{"compound": "ZrIr2Ni", "space_group": "P4/mmm", "system": "Ag substituting for Ni, 1 in 8", "method": "PBEsol", "N(E) within ~0.4 eV of EF [states/eV per atom]": 0.774}
{"compound": "NiAu7", "space_group": "Fm-3m, cubic", "system": "neutral Ni vacancy, cell size N_atoms = 32", "method": "HSE06", "remark": "doubtful: the average over energy may be far from the value at the Fermi level itself, and can even change the other way", "N(E) within ~0.4 eV of EF [states/eV per atom]": 0.294}